Computed values

| compound | space group | theory | volumetric mass density [g/cc] | formation energy ΔEcp relative to the most competing phases [meV atom⁻¹] | cohesive energy [eV per atom] |
|---|---|---|---|---|---|
| Ca3PbSe4 | Pmmm | r2SCAN+rVV10 | 4.99 | 16 | 4.47 |
| KAg₂PS₄ | I-42m, tetragonal | r2SCAN | 3.79 | -19 | 3.32 |